Computed values

When the FrAsH (010) surface (space group C2/m) (t<sub>film</sub> = 8.6 Å) is calculated with DFT-HSE06, the valence band maximum below the vacuum level is 2.74 eV.
We ran DFT-r2SCAN on Ca substituting for Ta in Ta2AlC MAX phase (space group P63/mmc) (1 in 16) and found that its length of lattice vector a is 3.098 angstrom, its c-axis lattice parameter is 14.02 angstrom, its average distance from the impurity site to the 3 nearest atoms is 2.371 angstrom and its relative change in volume per atom is 1.947 %.
We ran DFT-PBEsol on a neutral S vacancy (site 2 of 2) in Sc5PS4 (space group Immm) (30-atom cell, from the pure elements) and found that its energy of formation is 3.95 eV.
When the Ti<sub>4</sub>AlGeN<sub>2</sub> (11-20) surface (space group P-6m2) (t<sub>film</sub> = 6.0 Å) is calculated with HISS, the calculated band gap is 0.00 eV.
When Nb substituting for Ta (site 1 of 3) in TaMoC<sub>2</sub> (space group P3) (1 out of 9) is calculated with PET-MAD-S 1.6 (machine-learned potential), the ΔE<sub>sub</sub> is 0.12 eV.
We ran MACE-MPA-0 (machine-learned potential) on O substituting for N (site 6 of 6) in Sc<sub>2</sub>In<sub>3</sub>GaN<sub>6</sub> (space group Cm) (1 out of 24) and found that its ΔE<sub>sub</sub> is -3.16 eV.
When Ta5Nb3Ru (space group Imm2) is calculated with DFT-r2SCAN, the electronic density of states near the Fermi level (within about 0.4 eV) is 0.979 states/eV per atom and the energy relative to the composition-weighted average of Ta<sub>8</sub>Ru and Nb<sub>8</sub>Ru in their I4/mmm forms is 6.093 meV atom⁻¹.
We ran DFT (LDA) on a neutral Si interstitial in NpSi2 (space group C2/c) (24-atom cell, Si-rich) (remark: doubtful: it includes the strain energy of another functional's geometry) and found that its energy of formation is 2.35 eV.
When Ta<sub>3</sub>NbO<sub>6</sub> (space group P-1) is calculated with DFT-HSE06, the energy relative to the composition-weighted average of Nb<sub>2</sub>O<sub>3</sub> and Ta<sub>2</sub>O<sub>3</sub> in their R-3 forms is -18.09 meV atom⁻¹.
We ran DFT-r2SCAN on the Mg<sub>4</sub>Co (001) surface (space group C2/c) (t<sub>film</sub> = 15.6 Å) and found that its electronic density of states near the Fermi level (within about 0.2 eV) is 0.454 states/eV per atom, its spin polarisation near the Fermi level is -19.06 % and its largest single-site spin moment (m<sub>max</sub>) is 1.395 μ_B.
When a neutral Pd vacancy in Sr3Pd6Bi2Sb (space group P-3m1) (36-atom cell) is calculated with DFT-HSE06, the electronic density of states near the Fermi level (within about 0.4 eV) is 0.268 states/eV per atom.
We ran DFT-PBEsol on Pd substituting for Pt in ZrPtIn<sub>5</sub> (space group P4/mmm) (1 out of 4) and found that its electronic density of states near the Fermi level (within about 0.4 eV) is 0.465 states/eV per atom.
We ran HISS on wolframite-type InVO4 (space group P2/c) and found that its calculated width of the largest electronic gap close to E<sub>F</sub> is 3.701 eV and its calculated electronic gap between occupied and empty levels is 3.701 eV.
We ran HISS+SOC on a nanosheet of ZnBi<sub>2</sub>F<sub>12</sub> (space group P-1) (2-layer stack) and found that its calculated minimum vertical band gap is 5.289 eV.
We ran HISS+SOC on Ti<sub>3</sub>Cu<sub>2</sub>AgS<sub>8</sub> (space group R-3m) and found that its V/N is 18.4 Å³ per atom.
When In substituting for Zn in ZrTiZn<sub>4</sub> (space group F-43m) (1 out of 16) is calculated with DFT (LDA) (remark: doubtful: it includes the strain energy of another functional's geometry), the ΔE<sub>sub</sub> is 0.41 eV.
We ran DFT-PBEsol on a (110)-oriented surface of KO (dipotassium peroxide) (space group Cmce) (t<sub>film</sub> = 9.6 Å) and found that its electron affinity is 0.88 eV.
We ran DFT-r2SCAN on the Sc<sub>4</sub>BBi<sub>2</sub> (001) surface (space group I4/mmm) (t<sub>film</sub> = 7.5 Å) and found that its workfunction is 2.91 eV.
When Ta substituting for Ti in Fe<sub>2</sub>TiO<sub>5</sub> (iron(III) titanate) (space group C2/c) (1 out of 4) is calculated with LDA+U, the total magnetization of the cell is 0.987 μ_B and the largest single-site spin moment (m<sub>max</sub>) is 4.085 μ_B.
We ran DFT-PBEsol on the Ir<sub>2</sub>CoPt (11-20) surface (space group R3m) (t<sub>film</sub> = 6.7 Å) and found that its electronic density of states near the Fermi level (within about 0.2 eV) is 1.437 states/eV per atom, its spin polarisation near the Fermi level is -15.71 % and its largest single-site spin moment (m<sub>max</sub>) is 1.904 μ_B.
When BaCa<sub>3</sub>W<sub>2</sub>O<sub>6</sub>F<sub>8</sub> (space group P1) is calculated with DFT-PBEsol, the heat of formation is -3.17 eV atom⁻¹.
When the (101) surface of Ti4Ru5Ge (space group P4/mmm) (6.0 Å film) is calculated with DFT-r2SCAN, the electronic density of states near the Fermi level (within about 0.2 eV) is 0.480 states/eV per atom.
We ran DFT-r2SCAN on Lu substituting for Y in Y2CuO4 (space group Cmce) (1 in 8) and found that its length of lattice vector a is 11.73 angstrom, its unit-cell parameter b is 5.442 angstrom, its c-axis lattice parameter is 5.439 angstrom, its average distance from the impurity site to the 6 nearest atoms is 2.259 angstrom and its relative change in volume per atom is -0.433 %.
We ran DFT-HSE06 on Te substituting for As (next to 4 Ga) in InGa<sub>2</sub>As<sub>3</sub> (space group P31m) (1 out of 18) and found that its calculated width of the largest electronic gap close to E<sub>F</sub> is 0.616 eV and its calculated electronic gap between occupied and empty levels is 0.000 eV.
When Au substituting for Ge in Cu2GeS3 (space group Imm2) (1 in 5) is calculated with r2SCAN+rVV10 (remark: doubtful: it includes the strain energy of another functional's geometry), the ΔE<sub>sub</sub> is 1.39 eV.
We ran DFT-PBEsol on the Ti<sub>5</sub>AuIn<sub>4</sub> (110) surface (space group P4/mmm) (t<sub>film</sub> = 8.3 Å) and found that its workfunction is 4.14 eV.
When neutral N in an interstitial position in Ni<sub>7</sub>Sn (space group Fm-3m) (32-atom host supercell) is calculated with DFT-PBEsol, the electronic density of states near the Fermi level (within about 0.4 eV) is 1.288 states/eV per atom, the spin polarisation near the Fermi level is -27.15 %, the total magnetization of the cell is 6.805 μ_B and the largest single-site spin moment (m<sub>max</sub>) is 0.568 μ_B.
We ran MACE-MPA-0 (machine-learned potential) on a neutral H interstitial in LaZrCo10 (space group Pmmm) (24-atom cell, from the pure elements) and found that its energy of formation is -0.15 eV.
When the (001) surface of Hf2VC3 (space group I4/mmm) (13.3 Å film) is calculated with SCAN+rVV10, the electronic density of states near the Fermi level (within about 0.2 eV) is 0.286 states/eV per atom.
We ran DFT-HSE06 on W substituting for Si in BaSi<sub>2</sub> (barium silicide) (space group P6/mmm) (1 out of 24) and found that its electronic density of states near the Fermi level (within about 0.4 eV) is 0.367 states/eV per atom.
When Se substituting for Bi in Ba<sub>5</sub>Bi<sub>2</sub>O<sub>2</sub> (space group C2/m) (1 out of 8) is calculated with DFT-r2SCAN, the length of lattice vector a is 14.37 angstrom, the unit-cell parameter b is 5.534 angstrom, the c-axis lattice parameter is 8.158 angstrom, the average distance from the impurity site to the 8 nearest atoms is 3.528 angstrom and the relative change in volume per atom is -1.255 %.
We ran DFT-r2SCAN on SrZnCl<sub>4</sub> (space group I4<sub>1</sub>/a) and found that its V/N is 25.4 Å³ per atom.